Simulation summary

Within rev-vdW-DF2, cyclo[C(CHC)CHCHCHCH] adsorbed on Ru(0001) precovered with 3.9 O per nm² (1.02 nm² cell) (remark: the layer rearranges into a higher form than its reference, and a lower one may exist) is found to have a shortest bond from adsorbate C to surface Ru of 2.00 Å and a longest C-C bond length within the adsorbate of 1.48 Å.